Calculated properties

compound & space group & case & theory & remark & maximum zone-center phonon frequency (no LO-TO splitting) [cm⁻¹] \\
\hline
monoclinic Cu2 Ge1 S3 Te1 Zn1 & Cm, monoclinic & sheared by +3% between the [001] and [010] axes & SevenNet-l3i5+D3(BJ) (machine-learned potential) & without LO-TO splitting & 338 \\